Simulation summary

the (0001) SrGeTeO6 surface (space group P312) was studied in band alignment in G0W0 (on r2SCAN's bands), where its G0W0 ionization potential equals 6.29 eV and its EA (G0W0, most stable surface) equals 0.15 eV.
Ca3SiO (space group Pm-3m) was studied in r2SCAN meta-GGA, where its formation energy per atom equals -1.64 eV/atom.
Within VASP (PBEsol with hybrid band edges), the 4H polytype of SiC containing 10^17 Al dopant atoms/cm³ after 1700 °C growth in a 10^−1 bar hydrogen ambient with anion share 0.5 followed by annealing at 1200 °C (remark: hydrogen from H2 or its compound with the anion, whichever gives it the lower chemical potential) is found to have a common logarithm of the number of holes per cubic centimeter of 15.26, a log₁₀(compensating charge density/cm⁻³) of 13.58 and a dopant supersaturation of -1.59 eV.
NaAl(CO3)2 (space group R-3) was studied in r2SCAN meta-GGA, where its calculated direct band gap equals 6.20 eV.
Ba2Au (space group P63mc) was studied in r2SCAN+rVV10, where its cell volume per atom equals 48.8 Å3/atom.
Within r2SCAN meta-GGA, the (01-1) surface of MgWO3 (space group P-1) is found to have a specific surface energy of 1.78 J/m^2.
tetragonal BiOI (space group P4/nmm) was studied in r2SCAN+rVV10, where its theoretical density equals 7.94 g/cm³, its ΔE vs. competing phases equals -45 meV atom⁻¹ and its energy of cohesion equals 3.38 eV/atom. Experimentally, it has a density of 7.922 g/cm³.
TbNiGe (space group Pnma) was studied in r2SCAN meta-GGA, where its formation energy per atom equals -0.84 eV/atom.
Within DFT (PBE), the (111) YZrTe surface (space group P4/nmm) is found to have a work function φ of 3.35 eV.
Within DD-RSH-CAM, Pb2HfO6 (space group P42/mnm) is found to have a calculated band gap energy E_g from DD-RSH-CAM of 3.27 eV.
Pd6Ge2P (space group P-62m) was studied in BEEF-vdW, where its magnetic moment per atom equals 0.00 μ_B/atom.
YBiO2Cl2 (space group P4/nmm) was studied in r2SCAN+D4, where its magnetic moment per atom equals 0.00 μ_B/atom.
Ca in GaN was studied in VASP (PBE+U), where its defect level (VBM = 0) equals 0.6873 eV, its DLTS peak temp. equals 289 K, its photoluminescence (PL) transition energy equals 2.15 eV and its radiative capture coefficient C_n equals 0.171 10⁻¹³ cm³/s.
Al8Ga28N36 doped with carbon was studied in VASP (PBE+U), where its defect level (VBM = 0) equals 1.021 eV, its DLTS peak temp. equals 468 K, its photoluminescence (PL) transition energy equals 2.31 eV and its radiative capture coefficient C_n equals 0.413 10⁻¹³ cm³/s.
Within HSE06 hybrid DFT, CsRbNa4O3 (space group I4mm) is found to have a calculated direct band gap of 3.39 eV.
the H2N-Si(NH)-Si-H dimer structure (ε = +1.5%) was studied in Quantum ESPRESSO (PBE, equivalent core), where its nitrogen 1s binding-energy shift ΔE_B equals 0.15 eV, its Si 2p XPS shift of the left-hand atom equals 0.84 eV and its Si 2p core-level shift of the right atom equals 0.07 eV.
half-Heusler LuPdBi (space group F-43m) was studied in r2SCAN+rVV10, where its formation energy per atom equals -0.96 eV/atom.
Ge, doped with 10^19.6 cm⁻³ Ga, grown at 720 °C was studied in VASP (PBEsol with hybrid band edges), where its common logarithm of the number of holes per cubic centimeter equals 19.60, its acceptor ionization energy equals 0.00817 eV and its dopant supersaturation equals -0.502 eV.
Within r2SCAN meta-GGA, ErRh3B2 (space group P6/mmm) (remark: 4f moments left out) is found to have a magnetic moment per atom of 0.00 μ_B/atom.
Within HSE06 hybrid DFT, Ra2CuO2I (space group R-3m) is found to have a calculated direct band gap of 3.58 eV.
SiO2: α-quartz with 1 Ge and 3 O added, and 1 Si removed, structure 1c50db was studied in r2SCAN meta-GGA, where its energy relative to the initial configuration equals -0.74 eV.
Within DFT (PBEsol), the silicon (111) surface strained by −1% with hydrogen on two-thirds of its sites and bromine on the rest (remark: counted from the hydrogen-terminated face) is found to have a surface stress change of 0.0712 N/m.
ZrGa2Al (space group I-4m2) was studied in r2SCAN meta-GGA, where its theoretical density equals 6.20 g/cm³, its energy of cohesion equals 4.27 eV/atom and its density of states at the Fermi energy equals 0.27 per eV per atom.
BaPbTi2O6 (space group I4mm) was studied in r2SCAN meta-GGA, where its formation energy per atom equals -2.98 eV/atom.